Relaxed structures from a DFT study of these cases:
- an In vacancy with added 3 H near the interface of amorphous HfO2 on amorphous In2O3
- an In vacancy near the interface of amorphous HfO2 on amorphous In2O3

They can include metastable forms and reference structures, such as a clean host or a free molecule. Learned potentials proposed many of the starting structures, and made any amorphous part.

A periodic cell (H3Hf40In51O158, charge +1, net moment 1 μB), relaxed in r2SCAN:
252
Lattice="11 0 0 0 11 0 0 0 26.2338" pbc="T T T"
Hf 7.706 8.139 0.202
Hf 5.562 5.494 0.3
O 9.512 7.178 0.276
O 5.81 9.489 0.263
O 10.939 4.58 0.386
In 1.777 5.681 0.528
O 3.863 6.45 0.504
O 1.024 0.86 0.569
In 9.808 0.244 0.66
O 7.697 0.895 0.754
O 2.671 3.689 0.99
O 2.749 9.699 1.111
In 5.684 0.369 1.388
In 0.707 2.923 1.404
In 4.267 8.303 1.355
O 3.738 1.297 1.591
O 6.465 7.191 1.597
O 8.641 9.384 1.635
O 9.851 2.016 1.919
In 10.714 8.339 1.863
In 7.87 2.901 2.031
O 1.492 7.234 2.031
O 5.55 4.63 2.088
In 2.076 0.178 2.446
O 6.056 2.04 2.641
In 4.159 3.099 2.681
O 0.919 4.753 2.887
O 0.174 10.186 3.031
O 8.143 4.731 3.157
O 5.575 10.217 3.246
O 1.298 1.974 3.301
In 7.464 9.277 3.297
In 6.293 6.06 3.45
O 4.271 7.496 3.366
In 10.084 5.399 3.585
In 2.341 6.459 3.732
O 9.976 7.506 3.704
In 10.221 1.515 3.964
O 8.189 2.052 4.093
O 3.461 4.552 4.138
O 7.076 7.677 4.452
O 2.642 10.603 4.506
In 6.292 0.995 4.591
In 1.544 3.632 4.626
O 4.303 2.047 4.652
In 4.212 9.09 4.82
O 10.372 3.501 4.876
O 7.875 10.493 4.926
In 0.734 9.616 5
O 2.199 8.082 5.183
In 8.11 3.766 5.337
O 6.291 5.123 5.417
O 1.259 5.633 5.517
In 8.846 7.613 5.59
O 10.674 0.509 5.704
O 9.157 5.596 5.659
In 4.737 3.748 5.831
In 3.171 0.908 6.138
O 6.646 2.475 6.229
O 5.061 10.73 6.195
O 1.827 2.623 6.427
O 10.301 8.925 6.448
O 4.521 7.958 6.623
In 8.933 10.592 6.678
In 10.735 4.947 6.864
In 2.576 6.775 6.896
O 4.078 5.225 7.224
In 5.919 6.395 7.23
O 7.512 7.974 7.166
In 0.291 1.699 7.529
O 4.178 2.357 7.499
O 1.843 10.97 7.622
O 9.777 3.232 7.658
In 5.996 1.409 7.909
In 5.625 9.359 7.935
O 1.467 5.073 8.13
O 7.37 10.794 8.114
O 10.09 0.212 8.382
O 1.53 7.768 8.382
In 2.911 3.683 8.516
O 9.794 6.117 8.474
In 0.377 9.454 8.514
O 7.204 5.175 8.597
In 8.115 7.354 9.092
O 5.819 7.634 9.121
O 4.67 10.968 9.088
O 1.473 2.228 9.367
In 8.995 4.107 9.428
In 2.648 0.43 9.608
In 0.61 6.27 9.578
O 9.602 8.922 9.614
O 6.483 2.328 9.71
In 8.695 0.024 10.001
O 4.032 4.253 10.134
In 6.043 4.359 10.122
H 3.905 7.419 10.297
O 1.391 9.985 10.395
O 9.386 2.03 10.622
O 10.646 4.658 10.576
In 5.421 0.981 10.942
H 5.748 6.806 10.866
O 3.199 7.173 10.919
O 6.819 10.409 10.971
O 8.049 7.383 11.145
In 0.404 2.789 11.168
O 7.806 4.376 11.338
O 3.467 1.213 11.415
O 0.564 7.131 11.449
O 5.693 6.066 11.515
In 9.793 8.318 11.732
In 1.995 8.652 11.853
O 1.893 4.264 11.956
In 3.686 5.34 11.963
O 9.163 10.337 12.004
H 5.608 8.696 12.264
O 6.817 1.185 12.477
In 8.369 2.688 12.452
In 7.621 6.097 12.673
O 0.913 1.505 12.838
In 0.175 5.448 12.796
O 10.247 3.628 13.034
In 2.932 2.438 13.104
O 4.619 3.687 13.062
O 5.95 8.665 13.167
In 7.353 10.264 13.232
O 0.302 9.041 13.265
O 9.537 6.851 13.373
O 3.246 9.045 13.44
In 10.478 10.935 13.462
O 9.23 1.505 14.05
O 3.921 6.1 14.062
O 7.215 3.353 14.194
O 1.643 3.777 14.449
O 6.692 5.955 14.497
O 3.66 1.038 14.565
O 0.802 6.35 14.645
O 8.846 9.342 14.612
Hf 0.11 2.589 14.69
In 2.289 10.42 14.735
Hf 5.466 4.235 14.808
Hf 4.515 8.05 14.757
O 6.906 0.29 15.123
Hf 10.496 7.945 15.081
O 0.542 0.493 15.236
Hf 2.443 5.456 15.491
Hf 7.96 2.135 15.668
O 9.643 3.556 15.715
O 6.255 8.377 15.712
O 1.265 8.786 15.657
O 3.674 3.853 15.936
O 3.888 9.716 16.009
Hf 4.931 0.609 16.163
O 9.234 6.457 16.22
O 5.922 2.545 16.281
O 3.405 7.15 16.312
Hf 7.194 6.786 16.421
Hf 8.101 9.998 16.472
O 9.159 0.744 16.617
O 0.856 2.43 16.702
O 5.768 5.317 16.679
O 10.041 9.217 16.867
Hf 9.386 4.687 17.323
Hf 0.112 0.724 17.445
O 1.776 5.036 17.352
Hf 2.289 8.494 17.363
O 6.256 10.666 17.445
O 8.039 3.167 17.548
O 3.648 1.123 17.593
Hf 2.589 3.095 17.64
O 7.793 8.313 17.728
O 1.518 10.348 17.897
Hf 6.253 3.954 18.02
O 0.704 7.44 18.094
O 7.665 5.589 18.248
O 4.418 3.384 18.561
O 10.631 4.434 18.793
Hf 9.967 8.575 18.823
O 8.509 10.307 18.808
O 1.516 1.62 18.988
O 10.081 1.539 19.052
Hf 6.58 9.644 19.107
O 3.212 9.005 19.169
Hf 2.942 0.117 19.374
Hf 1.233 5.794 19.351
O 5.843 7.816 19.382
O 2.142 3.858 19.618
O 3.173 6.225 19.57
O 9.059 7.171 19.891
O 4.983 10.71 19.893
Hf 0.25 2.896 20.136
O 6.139 4.446 20.084
Hf 7.148 6.378 20.213
O 10.53 9.885 20.237
Hf 8.944 0.565 20.425
Hf 4.101 3.641 20.525
Hf 4.035 7.639 20.507
O 7.216 1.774 20.593
O 0.502 7.405 20.6
O 3.68 1.673 20.788
O 7.195 10.218 21.045
O 0.305 4.887 21.176
O 1.954 10.709 21.211
O 8.441 5.107 21.285
O 9.588 2.458 21.352
Hf 5.631 0.754 21.528
O 5.482 6.617 21.509
Hf 0.86 9.066 21.719
Hf 7.464 3.462 21.833
Hf 9.914 6.503 21.825
O 1.1 2.436 21.988
O 3.203 4.697 21.976
O 7.8 7.569 21.982
O 2.788 8.032 22.037
O 5.384 2.829 22.148
O 9.332 0.092 22.37
O 10.016 8.497 22.62
O 4.266 10.902 22.726
Hf 2.482 1.039 22.813
Hf 8.045 9.532 22.871
Hf 1.329 4.422 23.009
O 6.471 4.761 23.201
O 0.661 6.444 23.181
Hf 10.236 1.752 23.292
Hf 6.491 6.785 23.371
O 6.792 0.305 23.516
O 8.225 2.774 23.531
Hf 4.45 4.378 23.609
O 6.156 8.815 23.634
O 0.823 0.57 23.829
O 2.994 2.806 23.805
O 1.159 9.02 23.807
O 9.222 6.26 23.885
O 10.769 3.623 23.994
O 4.569 6.413 23.977
Hf 2.626 7.295 24.005
O 2.494 5.213 24.504
Hf 5.028 10.293 24.535
Hf 10.465 7.859 24.672
O 8.577 8.993 24.78
O 3.14 0.422 24.861
O 3.518 8.9 24.926
O 9.354 1.099 25.031
Hf 7.424 1.748 25.101
In 9.376 4.695 25.273
O 6.906 6.543 25.402
O 4.96 3.873 25.512
Hf 1.761 10.097 25.535
O 5.471 1.127 25.573
O 1.261 7.357 25.588
In 3.514 2.246 25.869
O 7.809 3.6 26.185
O 10.864 9.507 26.223

A periodic cell (H3Hf40In51O158, charge +1, net moment 1 μB), relaxed in r2SCAN:
252
Lattice="11 0 0 0 11 0 0 0 26.2338" pbc="T T T"
O 10.892 9.505 0.016
Hf 7.727 8.169 0.224
O 5.841 9.496 0.246
Hf 5.497 5.513 0.285
O 9.526 7.185 0.286
O 10.975 4.59 0.413
In 9.841 0.246 0.629
O 1.079 0.858 0.554
O 3.839 6.506 0.562
O 7.739 0.874 0.737
In 1.762 5.737 0.659
O 2.72 3.711 0.992
O 2.798 9.705 1.114
In 5.736 0.371 1.38
In 0.768 2.919 1.379
In 4.336 8.341 1.444
O 3.788 1.303 1.588
O 6.493 7.303 1.712
O 8.65 9.367 1.693
O 9.911 2.009 1.867
In 10.684 8.382 1.926
In 7.942 2.891 2.02
O 5.574 4.655 2.067
O 1.465 7.321 2.12
In 2.126 0.182 2.443
O 6.11 2.057 2.619
In 4.197 3.105 2.686
O 1.022 4.829 2.894
O 8.27 4.759 2.996
O 0.18 10.25 3.076
O 5.603 10.187 3.213
O 1.372 2 3.271
In 7.434 9.137 3.34
In 6.525 5.95 3.42
O 4.226 7.546 3.42
In 10.147 5.394 3.612
In 2.352 6.501 3.806
O 9.954 7.51 3.762
In 10.298 1.457 3.889
O 8.264 2.023 4.073
O 3.511 4.545 4.178
In 6.345 0.976 4.541
O 2.655 10.608 4.495
O 4.357 2.017 4.629
In 1.583 3.643 4.64
O 7.095 7.57 4.596
O 10.436 3.472 4.752
In 4.205 9.096 4.857
O 7.855 10.429 4.929
In 0.77 9.648 5.051
O 2.211 8.102 5.303
O 6.424 4.989 5.362
In 8.325 3.598 5.509
O 1.31 5.619 5.584
O 10.679 0.52 5.691
O 9.221 5.541 5.688
In 8.92 7.572 5.697
In 4.795 3.734 5.806
In 3.195 0.903 6.13
O 6.723 2.382 6.2
O 5.05 10.691 6.175
O 1.832 2.599 6.433
O 10.306 8.961 6.481
O 4.607 7.938 6.645
In 8.932 10.631 6.658
In 10.798 4.99 6.996
In 6.057 6.397 6.973
In 2.662 6.768 6.999
O 4.251 5.23 7.29
O 7.502 7.956 7.302
O 4.23 2.375 7.414
O 9.645 3.197 7.444
In 0.314 1.641 7.511
O 1.845 10.921 7.588
In 6.03 1.414 7.882
In 5.6 9.419 7.937
O 7.359 10.772 8.098
O 1.632 5.037 8.151
O 10.177 6.537 8.269
O 10.072 0.206 8.377
In 2.977 3.577 8.544
O 7.291 5.355 8.521
O 1.693 7.762 8.531
In 0.333 9.319 8.52
O 4.669 0.138 9.034
In 8.403 7.216 9.066
O 5.412 7.822 9.276
O 1.48 2.176 9.354
In 8.696 3.624 9.357
O 6.683 2.647 9.46
In 2.637 0.35 9.61
In 0.802 6.098 9.715
O 9.541 8.992 9.698
O 10.451 4.448 10.05
In 5.994 4.761 10.034
In 8.639 10.989 10
H 5.875 7.899 10.128
O 4.185 3.75 10.25
H 3.714 7.373 10.433
O 1.29 9.995 10.373
O 9.301 1.94 10.671
In 5.319 1.616 10.838
O 6.638 10.877 10.861
O 2.963 7.043 10.963
O 7.784 7.447 11.035
In 0.33 2.856 11.099
O 7.749 4.454 11.289
O 3.439 1.104 11.445
O 0.233 7.135 11.4
O 1.62 4.657 11.575
O 5.478 5.957 11.629
In 9.512 8.328 11.812
In 1.74 8.581 11.775
In 3.597 5.199 12.016
O 8.857 10.324 12.1
O 6.618 1.509 12.474
In 8.284 2.827 12.466
In 7.341 6.146 12.623
O 0.821 1.537 12.781
In 0.015 5.545 12.845
O 10.213 3.681 12.913
H 3.984 9.345 13.005
O 4.457 3.531 13.149
In 6.942 10.484 13.083
In 2.876 2.204 13.156
O 0.16 9.029 13.251
O 3.073 9.05 13.326
O 5.524 9.051 13.345
O 9.294 6.838 13.38
In 10.249 10.894 13.526
O 9.169 1.615 14.012
O 3.857 5.977 14.101
O 1.62 3.804 14.248
O 7.194 3.633 14.263
O 6.384 6.293 14.525
O 3.606 0.92 14.615
Hf 0.088 2.6 14.616
O 0.691 6.357 14.649
O 8.848 9.344 14.684
Hf 5.322 4.316 14.818
Hf 4.747 7.911 14.794
In 2.226 10.355 14.82
O 6.88 0.353 15.102
Hf 10.42 7.99 15.128
O 0.47 0.48 15.164
Hf 2.346 5.462 15.484
Hf 7.905 2.211 15.629
O 9.674 3.606 15.679
O 1.233 8.727 15.652
O 3.584 3.859 15.944
O 6.285 8.443 15.931
O 3.881 9.646 16.014
Hf 4.924 0.562 16.185
O 9.224 6.478 16.236
O 5.877 2.56 16.264
O 3.364 7.095 16.307
Hf 7.219 6.81 16.516
Hf 8.096 10.046 16.477
O 9.127 0.812 16.566
O 0.888 2.393 16.609
O 5.776 5.315 16.693
O 10.077 9.34 16.912
Hf 9.403 4.683 17.319
O 1.689 5.015 17.349
Hf 0.09 0.709 17.406
Hf 2.319 8.472 17.361
O 8.04 3.184 17.511
O 6.261 10.686 17.464
O 3.67 1.125 17.613
Hf 2.562 3.089 17.647
O 7.89 8.324 17.789
O 1.559 10.368 17.817
Hf 6.248 3.947 18.02
O 0.688 7.455 18.108
O 7.677 5.585 18.268
O 4.4 3.411 18.546
O 10.61 4.417 18.813
Hf 9.961 8.585 18.834
O 8.495 10.357 18.805
O 10.087 1.534 19.03
O 1.506 1.62 18.955
Hf 6.588 9.643 19.122
O 3.195 8.998 19.175
Hf 2.939 0.11 19.363
Hf 1.217 5.799 19.366
O 5.852 7.801 19.369
O 2.135 3.86 19.619
O 3.158 6.241 19.562
O 9.072 7.165 19.915
O 4.978 10.683 19.901
Hf 0.253 2.889 20.134
O 6.133 4.447 20.086
Hf 7.155 6.378 20.243
O 10.529 9.887 20.242
Hf 8.949 0.573 20.419
Hf 4.1 3.63 20.52
Hf 4.038 7.634 20.519
O 7.214 1.77 20.583
O 0.514 7.405 20.63
O 3.683 1.665 20.772
O 7.202 10.206 21.048
O 0.31 4.89 21.183
O 1.956 10.706 21.205
O 9.597 2.455 21.335
O 8.444 5.101 21.299
Hf 5.637 0.742 21.531
O 5.493 6.638 21.54
Hf 0.868 9.067 21.74
Hf 7.461 3.455 21.831
Hf 9.914 6.505 21.844
O 1.108 2.436 21.989
O 3.215 4.698 21.965
O 7.815 7.563 21.997
O 5.384 2.822 22.144
O 2.795 8.014 22.055
O 9.339 0.092 22.364
O 10.025 8.5 22.639
O 4.271 10.892 22.721
Hf 2.494 1.036 22.814
Hf 8.058 9.534 22.881
Hf 1.334 4.424 23.018
O 6.481 4.753 23.206
O 0.633 6.429 23.221
Hf 10.251 1.75 23.278
Hf 6.538 6.77 23.415
O 6.796 0.294 23.498
O 8.234 2.746 23.503
Hf 4.452 4.38 23.604
O 6.181 8.802 23.649
O 0.835 0.557 23.813
O 3.006 2.802 23.806
O 1.171 9.002 23.829
O 9.178 6.27 23.906
O 10.773 3.622 24.003
O 4.612 6.403 24.043
Hf 2.643 7.285 24.036
O 2.525 5.213 24.478
Hf 5.048 10.287 24.536
Hf 10.479 7.856 24.698
O 8.598 9.012 24.801
O 3.159 0.42 24.859
O 3.538 8.901 24.919
O 9.377 1.087 25.007
Hf 7.451 1.747 25.094
In 9.409 4.711 25.302
O 4.972 3.879 25.511
O 6.898 6.558 25.477
O 5.498 1.13 25.564
O 1.28 7.343 25.615
Hf 1.797 10.088 25.551
In 3.541 2.241 25.872
O 7.865 3.561 26.16

A periodic cell (H3Hf40In51O158, charge +1, net moment 1 μB), relaxed in r2SCAN:
252
Lattice="11 0 0 0 11 0 0 0 26.2338" pbc="T T T"
O 10.883 9.515 0.013
Hf 7.723 8.159 0.223
Hf 5.561 5.501 0.32
O 9.527 7.181 0.281
O 5.833 9.487 0.263
O 10.983 4.595 0.402
O 3.877 6.471 0.545
In 9.84 0.259 0.638
O 1.071 0.868 0.562
In 1.791 5.722 0.595
O 7.739 0.884 0.743
O 2.723 3.705 0.996
O 2.784 9.71 1.111
In 5.739 0.366 1.392
In 0.763 2.936 1.397
In 4.306 8.324 1.399
O 3.793 1.3 1.597
O 6.513 7.226 1.668
O 8.657 9.366 1.683
O 9.906 2.021 1.887
In 10.711 8.367 1.904
In 7.937 2.905 2.041
O 5.604 4.633 2.1
O 1.495 7.292 2.082
In 2.124 0.189 2.445
O 6.117 2.046 2.635
In 4.205 3.1 2.69
O 1.012 4.806 2.893
O 8.27 4.754 3.064
O 0.191 10.238 3.06
O 5.632 10.203 3.245
O 1.372 1.999 3.283
In 6.514 5.976 3.445
O 4.259 7.545 3.385
In 7.484 9.191 3.352
In 10.162 5.408 3.631
In 2.376 6.487 3.773
O 10.003 7.526 3.766
In 10.302 1.479 3.913
O 8.268 2.032 4.095
O 3.519 4.55 4.166
O 2.67 10.61 4.5
In 6.355 0.988 4.564
O 4.364 2.029 4.641
In 1.593 3.648 4.642
O 7.135 7.609 4.568
O 10.444 3.482 4.794
In 4.233 9.101 4.83
In 0.776 9.625 5.021
O 7.883 10.452 4.96
O 2.236 8.097 5.256
O 6.423 5.033 5.396
In 8.313 3.639 5.497
O 1.313 5.629 5.56
O 10.722 0.526 5.695
O 9.23 5.563 5.699
In 8.931 7.589 5.699
In 4.806 3.745 5.808
In 3.206 0.907 6.134
O 6.723 2.42 6.216
O 5.077 10.717 6.188
O 1.856 2.612 6.435
O 10.332 8.967 6.476
O 4.63 7.952 6.61
In 8.983 10.645 6.673
In 10.81 4.99 6.99
In 2.663 6.776 6.957
In 6.036 6.39 7.068
O 4.224 5.234 7.257
O 7.514 7.943 7.314
O 4.238 2.372 7.438
In 0.336 1.674 7.52
O 9.658 3.208 7.476
O 1.883 10.948 7.625
In 6.041 1.428 7.888
In 5.653 9.412 7.903
O 1.62 5.053 8.14
O 7.395 10.794 8.106
O 10.226 6.55 8.253
O 10.126 0.22 8.386
In 2.991 3.617 8.533
O 1.744 7.784 8.499
In 0.41 9.348 8.534
O 7.304 5.313 8.573
O 4.721 0.095 9.072
In 8.462 7.196 9.053
O 5.41 7.757 9.189
O 1.494 2.208 9.364
In 8.721 3.65 9.386
In 2.66 0.388 9.628
O 6.657 2.562 9.558
O 9.609 8.988 9.649
In 0.856 6.146 9.717
H 5.911 7.736 10.022
In 8.697 10.984 9.988
O 10.452 4.528 10.095
In 6.011 4.68 10.111
O 4.102 3.961 10.227
H 3.744 7.359 10.327
O 1.383 9.979 10.43
O 9.334 1.963 10.663
In 5.452 1.285 10.864
O 3.012 7.062 10.902
O 7.874 7.473 11.009
O 6.76 10.601 10.954
In 0.363 2.928 11.094
O 7.768 4.446 11.333
O 3.505 1.158 11.427
O 0.359 7.182 11.428
O 1.638 4.693 11.607
O 5.527 6.039 11.608
In 9.638 8.348 11.755
In 1.914 8.6 11.872
In 3.635 5.253 11.99
O 9.073 10.357 12.036
H 5.559 8.698 12.285
O 6.753 1.332 12.483
In 8.316 2.806 12.483
In 7.373 6.226 12.613
O 0.886 1.585 12.749
O 10.234 3.701 12.932
In 0.05 5.573 12.85
O 4.492 3.589 13.138
In 2.94 2.241 13.153
O 5.948 8.701 13.17
In 7.264 10.377 13.219
O 0.253 9.073 13.287
O 9.358 6.907 13.355
In 10.466 10.998 13.392
O 3.204 8.923 13.469
O 9.226 1.585 14.022
O 3.875 6.022 14.109
O 7.183 3.477 14.242
O 1.647 3.82 14.248
O 6.524 6.094 14.525
O 3.633 0.916 14.594
Hf 0.105 2.639 14.63
O 8.788 9.389 14.617
O 0.692 6.364 14.688
Hf 5.378 4.291 14.822
Hf 4.53 7.98 14.767
In 2.249 10.318 14.756
O 6.88 0.345 15.121
Hf 10.407 8.013 15.099
O 0.542 0.526 15.158
Hf 2.364 5.456 15.484
Hf 7.934 2.186 15.655
O 9.666 3.614 15.683
O 1.205 8.761 15.696
O 6.23 8.438 15.764
O 3.592 3.851 15.943
O 3.854 9.67 16.051
Hf 4.908 0.594 16.196
O 9.176 6.496 16.21
O 5.888 2.555 16.295
O 3.353 7.127 16.305
Hf 7.148 6.818 16.448
Hf 8.072 10.035 16.47
O 9.15 0.784 16.587
O 0.881 2.453 16.624
O 5.727 5.323 16.708
O 10.004 9.245 16.857
Hf 9.38 4.726 17.308
Hf 0.108 0.766 17.407
O 1.718 5.046 17.356
Hf 2.281 8.496 17.38
O 8.042 3.202 17.514
O 6.245 10.69 17.459
O 3.638 1.134 17.613
Hf 2.569 3.12 17.658
O 7.784 8.341 17.747
O 1.49 10.369 17.879
Hf 6.244 3.959 18.026
O 0.67 7.465 18.124
O 7.651 5.604 18.253
O 4.401 3.407 18.565
O 10.603 4.446 18.798
Hf 9.938 8.6 18.821
O 8.496 10.341 18.8
O 10.082 1.548 19.035
O 1.501 1.654 18.957
Hf 6.573 9.655 19.119
O 3.181 9.027 19.186
Hf 2.922 0.131 19.379
Hf 1.206 5.816 19.371
O 5.829 7.826 19.38
O 2.13 3.884 19.633
O 3.145 6.266 19.556
O 9.054 7.187 19.895
O 4.968 10.711 19.901
Hf 0.238 2.916 20.137
O 6.129 4.457 20.09
Hf 7.141 6.391 20.224
O 10.51 9.891 20.245
Hf 8.946 0.577 20.419
Hf 4.094 3.647 20.535
Hf 4.026 7.654 20.517
O 7.21 1.783 20.585
O 0.5 7.412 20.64
O 3.667 1.682 20.788
O 7.197 10.224 21.046
O 0.292 4.901 21.187
O 1.937 10.73 21.212
O 9.586 2.469 21.339
O 8.434 5.119 21.289
Hf 5.632 0.758 21.532
O 5.481 6.642 21.521
Hf 0.852 9.083 21.734
Hf 7.456 3.471 21.832
Hf 9.903 6.518 21.843
O 1.097 2.454 21.991
O 3.204 4.715 21.978
O 7.805 7.578 21.991
O 2.783 8.044 22.049
O 5.379 2.835 22.148
O 9.334 0.106 22.367
O 10.015 8.512 22.639
O 4.265 10.908 22.726
Hf 2.486 1.055 22.819
Hf 8.052 9.546 22.881
Hf 1.327 4.438 23.022
O 6.469 4.77 23.203
O 0.642 6.447 23.214
Hf 10.242 1.767 23.282
Hf 6.506 6.791 23.392
O 6.792 0.311 23.507
O 8.224 2.767 23.513
Hf 4.446 4.397 23.619
O 6.169 8.823 23.641
O 0.829 0.581 23.825
O 3 2.819 23.813
O 1.161 9.027 23.822
O 9.199 6.276 23.9
O 10.765 3.637 24.003
O 4.581 6.429 23.995
Hf 2.632 7.305 24.019
O 2.508 5.227 24.502
Hf 5.041 10.302 24.536
Hf 10.475 7.868 24.691
O 8.589 9.014 24.799
O 3.156 0.433 24.863
O 3.531 8.912 24.923
O 9.371 1.109 25.016
Hf 7.445 1.763 25.102
In 9.406 4.726 25.306
O 6.897 6.567 25.439
O 4.982 3.889 25.517
Hf 1.785 10.103 25.548
O 5.497 1.132 25.578
O 1.28 7.369 25.609
In 3.545 2.249 25.878
O 7.849 3.592 26.181

A periodic cell (H3Hf40In51O158, charge +2), relaxed in r2SCAN:
252
Lattice="11 0 0 0 11 0 0 0 26.2338" pbc="T T T"
O 10.879 9.502 0.017
Hf 7.713 8.159 0.217
Hf 5.562 5.5 0.322
O 9.518 7.167 0.276
O 5.84 9.489 0.256
O 10.986 4.575 0.412
In 1.815 5.681 0.538
O 3.876 6.473 0.543
In 9.825 0.241 0.632
O 1.069 0.838 0.57
O 7.734 0.884 0.741
O 2.716 3.684 0.996
O 2.76 9.646 1.149
In 5.74 0.36 1.391
In 0.757 2.9 1.385
In 4.348 8.314 1.42
O 3.784 1.275 1.594
O 6.481 7.226 1.657
O 8.652 9.354 1.679
O 9.9 1.995 1.89
In 10.692 8.351 1.902
In 7.929 2.889 2.034
O 5.579 4.62 2.098
O 1.456 7.208 2.08
In 2.125 0.166 2.459
O 6.108 2.031 2.643
In 4.194 3.078 2.693
O 1.004 4.806 2.902
O 8.262 4.761 2.987
O 0.195 10.204 3.058
O 5.616 10.174 3.226
O 1.367 1.986 3.277
In 7.472 9.178 3.346
In 6.512 5.946 3.436
O 4.238 7.526 3.401
In 10.133 5.38 3.613
In 2.38 6.459 3.794
O 10.024 7.501 3.767
In 10.283 1.452 3.911
O 8.252 2.034 4.099
O 3.496 4.52 4.167
O 7.145 7.577 4.532
O 2.66 10.574 4.503
In 6.338 0.96 4.566
O 4.338 2.001 4.64
In 1.58 3.622 4.652
O 10.44 3.458 4.765
In 4.224 9.068 4.856
O 7.894 10.447 4.936
In 0.77 9.597 5.025
O 2.228 8.063 5.291
O 6.409 4.993 5.383
In 8.289 3.596 5.529
O 1.287 5.604 5.559
O 10.71 0.491 5.685
O 9.204 5.52 5.662
In 8.942 7.554 5.682
In 4.791 3.706 5.81
In 3.192 0.874 6.132
O 6.684 2.388 6.222
O 5.076 10.689 6.166
O 1.835 2.582 6.44
O 10.359 8.92 6.49
O 4.615 7.926 6.653
In 8.98 10.587 6.668
In 10.758 4.96 6.972
In 2.622 6.731 6.98
In 6.026 6.339 7.065
O 4.18 5.203 7.223
O 7.529 7.914 7.223
O 9.622 3.153 7.431
In 0.317 1.623 7.518
O 4.205 2.328 7.458
O 1.873 10.899 7.613
In 6.008 1.377 7.887
In 5.686 9.365 7.893
O 1.546 5.032 8.132
O 7.387 10.762 8.077
O 10.103 6.498 8.258
O 10.114 0.168 8.381
In 2.94 3.603 8.507
O 7.282 5.199 8.546
O 1.775 7.702 8.627
In 0.402 9.299 8.556
O 4.713 10.985 9.048
In 8.296 7.203 9.07
O 5.874 7.639 9.117
In 8.67 3.56 9.342
O 1.476 2.179 9.355
In 2.662 0.372 9.603
O 6.612 2.467 9.583
O 9.592 8.925 9.646
In 0.665 6.066 9.705
H 5.493 7.515 10.002
In 8.683 10.899 9.989
O 10.403 4.413 10.052
In 5.998 4.573 10.114
H 3.031 7.406 10.059
O 4.019 4.133 10.158
O 1.35 10 10.414
O 9.318 1.897 10.642
In 5.531 1.031 10.877
O 6.798 10.377 10.926
O 3.284 7.358 11.004
In 0.347 2.877 11.093
O 7.999 7.36 11.091
O 7.771 4.367 11.311
O 3.553 1.175 11.361
O 0.41 7.166 11.432
O 1.628 4.734 11.549
O 5.593 5.982 11.601
In 9.686 8.324 11.779
In 3.627 5.355 11.93
In 1.896 8.658 11.887
O 9.102 10.338 12.049
H 5.588 8.62 12.232
In 8.318 2.722 12.449
O 6.721 1.321 12.55
In 7.449 6.116 12.619
O 0.922 1.577 12.768
O 10.235 3.69 12.902
In 0.118 5.553 12.897
In 2.981 2.25 13.086
O 4.459 3.665 13.11
O 5.905 8.667 13.146
In 7.246 10.334 13.172
O 0.253 9.058 13.3
O 9.421 6.866 13.402
O 3.164 9.039 13.483
In 10.441 10.963 13.456
O 9.251 1.585 14.032
O 3.871 6.095 14.076
O 7.182 3.419 14.207
O 1.628 3.886 14.216
O 6.626 5.96 14.516
O 3.659 0.966 14.584
Hf 0.121 2.658 14.612
O 8.811 9.383 14.626
O 0.728 6.391 14.732
Hf 4.454 8.034 14.715
Hf 5.385 4.246 14.805
In 2.241 10.403 14.777
O 6.905 0.313 15.122
Hf 10.395 7.976 15.12
O 0.534 0.561 15.188
Hf 2.396 5.468 15.488
Hf 7.952 2.158 15.65
O 9.661 3.601 15.676
O 6.186 8.368 15.667
O 1.166 8.843 15.723
O 3.594 3.841 15.92
O 3.838 9.706 16.07
Hf 4.924 0.613 16.193
O 9.158 6.462 16.211
O 5.891 2.554 16.267
O 3.335 7.161 16.291
Hf 7.126 6.783 16.416
Hf 8.085 10.027 16.473
O 9.175 0.76 16.607
O 0.9 2.503 16.615
O 5.702 5.309 16.695
O 9.941 9.086 16.91
Hf 9.373 4.718 17.306
Hf 0.123 0.835 17.43
O 1.774 5.06 17.37
Hf 2.311 8.546 17.368
O 8.035 3.191 17.506
O 6.272 10.733 17.465
O 3.62 1.124 17.602
Hf 2.587 3.132 17.66
O 7.609 8.361 17.666
Hf 6.248 3.965 18.026
O 1.401 10.363 17.956
O 0.748 7.46 18.11
O 7.642 5.606 18.247
O 4.418 3.391 18.565
O 10.624 4.473 18.782
O 8.549 10.278 18.82
Hf 10.114 8.62 18.932
O 10.072 1.587 19.039
O 1.504 1.685 18.958
Hf 6.592 9.671 19.116
O 3.195 9.051 19.179
Hf 2.93 0.153 19.397
Hf 1.244 5.827 19.353
O 5.83 7.856 19.414
O 2.146 3.9 19.637
O 3.178 6.27 19.589
O 9.034 7.264 19.863
O 4.977 10.73 19.902
Hf 0.239 2.95 20.142
O 6.13 4.479 20.087
Hf 7.142 6.413 20.22
O 10.548 9.978 20.333
Hf 8.954 0.585 20.428
Hf 4.104 3.671 20.535
Hf 4.034 7.684 20.529
O 7.218 1.803 20.584
O 0.461 7.5 20.583
O 3.673 1.702 20.788
O 7.206 10.246 21.048
O 0.305 4.948 21.172
O 1.969 10.745 21.228
O 9.593 2.493 21.343
O 8.451 5.146 21.266
Hf 5.639 0.778 21.531
O 5.484 6.656 21.526
Hf 7.471 3.492 21.824
Hf 9.9 6.555 21.841
Hf 0.875 9.121 21.782
O 1.106 2.488 21.99
O 3.208 4.726 21.989
O 7.816 7.587 21.994
O 5.387 2.856 22.145
O 2.778 8.064 22.057
O 9.308 0.144 22.387
O 10.017 8.54 22.654
O 4.271 10.935 22.733
Hf 2.491 1.079 22.827
Hf 8.049 9.569 22.889
Hf 1.327 4.463 23.012
O 6.481 4.787 23.194
O 0.661 6.488 23.182
Hf 10.243 1.793 23.287
Hf 6.506 6.805 23.392
O 6.793 0.32 23.516
O 8.221 2.781 23.509
Hf 4.46 4.4 23.614
O 6.166 8.834 23.634
O 0.824 0.593 23.802
O 3.015 2.828 23.822
O 9.221 6.287 23.895
O 1.168 9.041 23.851
O 10.765 3.67 24
O 4.58 6.433 23.993
Hf 2.64 7.317 24.026
O 2.497 5.236 24.513
Hf 5.041 10.313 24.536
Hf 10.472 7.882 24.697
O 8.584 9.024 24.807
O 3.147 0.431 24.876
O 3.536 8.917 24.935
O 9.379 1.135 25.026
Hf 7.447 1.775 25.099
In 9.401 4.746 25.322
O 6.902 6.562 25.434
O 4.984 3.894 25.514
O 5.496 1.14 25.581
O 1.274 7.359 25.612
Hf 1.794 10.096 25.577
In 3.561 2.248 25.877
O 7.844 3.599 26.179
